## rhombohedral Co4Be2Ge3 (R-3m)
r2SCAN results
magnetic moment per atom: 0.00 μB/atom

## monoclinic Pt3SnO8 (P2/m)
r2SCAN results
magnetic moment per atom: 0.00 μB/atom

## hexagonal Hf5CuSb3 (P63/mcm)
r2SCAN results
magnetic moment per atom: 0.00 μB/atom

## Na2N (I4/mmm)
rev-vdW-DF2 results
magnetic moment per atom: 0.00 μB/atom

## rhombohedral Li3PbSb3Te7 (R3)
r2SCAN results
magnetic moment per atom: 0.00 μB/atom

## Ti4MoAl (P3m1)
r2SCAN results
magnetic moment per atom: 0.57 μB/atom

## orthorhombic CsPt9CuSiAs2 (Pmma)
r2SCAN results
magnetic moment per atom: 0.00 μB/atom

## Pd5Ag3Au4 (Pmm2)
r2SCAN results
magnetic moment per atom: 0.00 μB/atom

## rhombohedral InNbO3 (R3m)
r²SCANh results
magnetic moment per atom: 0.00 μB/atom

## TiReGe (P-62m)
r2SCAN results
magnetic moment per atom: 0.00 μB/atom

## perovskite NdGaO3
HSE06 results
remark: 4f moments left out
magnetic moment per atom: 0.00 μB/atom

## monoclinic Ge7P16Se7 (Pm)
r²SCAN+rVV10 results
magnetic moment per atom: 0.00 μB/atom

## BS (R-3)
r2SCAN results
magnetic moment per atom: 0.00 μB/atom

## orthorhombic SrSnO3 (Pnma)
r2SCAN results
magnetic moment per atom: 0.00 μB/atom

## cubic ScPt2Sn (Fm-3m)
r2SCAN results
magnetic moment per atom: 0.00 μB/atom

## tetragonal Fe3Co4Ni8Ga (I4/mmm)
r2SCAN results
magnetic moment per atom: 1.26 μB/atom

## monoclinic Zn3Ga3N5 (P2/m)
HSE06 results
magnetic moment per atom: 0.00 μB/atom

## tetragonal NaLiZn4In2Te8 (P-42m)
HSE06 results
magnetic moment per atom: 0.00 μB/atom

## orthorhombic LaYAl2O6 (Pmc21)
HSE06 results
magnetic moment per atom: 0.00 μB/atom

## hexagonal LiPdSn (P63/mmc)
r2SCAN results
magnetic moment per atom: 0.00 μB/atom

## orthorhombic TaCu3Po4 (Fmm2)
r2SCAN results
magnetic moment per atom: 0.00 μB/atom

## hexagonal YB (P63/mmc)
r²SCAN+rVV10 results
remark: the magnetic order is undecided
magnetic moment per atom: 0.04 μB/atom

## W5B4C3 (R3m)
r2SCAN results
magnetic moment per atom: 0.00 μB/atom

## monoclinic Mg2Ga2Sb2TeSe (Pm)
r²SCAN+rVV10 results
magnetic moment per atom: 0.00 μB/atom

## hexagonal Li2PtIn (P63/mmc)
r2SCAN results
magnetic moment per atom: 0.00 μB/atom

## monoclinic BaSrTi2O6 (Cm)
r²SCAN+rVV10 results
magnetic moment per atom: 0.00 μB/atom

## Tb4FeCr3O12 (P21/c)
r²SCAN+rVV10 results
remark: 4f moments left out
magnetic moment per atom: 0.00 μB/atom

## orthorhombic CaTi2O4 (Cmcm)
r2SCAN results
magnetic moment per atom: 0.00 μB/atom

## tetragonal Ba5Sr2La6Mg16Au18Te13 (P4/mmm)
r2SCAN results
magnetic moment per atom: 0.00 μB/atom

## monoclinic Al2GeO5 (C2/c)
HSE06 results
magnetic moment per atom: 0.00 μB/atom

## rhombohedral KLuMg6S8 (R-3m)
r2SCAN results
magnetic moment per atom: 0.00 μB/atom

## monoclinic CdZnInSbTe2 (Cc)
r²SCAN+rVV10 results
magnetic moment per atom: 0.00 μB/atom